r²SCAN molecular dynamics predicts that one impact of a neutral 50 eV Ar atom on amorphous SiO2 with 2.1 OSiMe3/nm² and 2.1 OH/nm² (incidence: normal, impact parameters: 1.65 Å (H, 1.5 Å above origin) and 0.92 Å (O, 1.2 Å below origin), slab temperature: 0 K, depth origin: topmost host atom, positive downward) (remark: the total energy wasn't well conserved; one trajectory, not a mean; a learned potential made the glass) has a slab KE at t = 0.8 fs of 0.00 eV, a slab KE at t = 5 fs of 0.00 eV, a slab KE at t = 9.2 fs of 0.01 eV, a slab KE at t = 13.4 fs of 0.05 eV, a slab KE at t = 17.6 fs of 0.29 eV and a slab KE at t = 21.9 fs of 0.60 eV.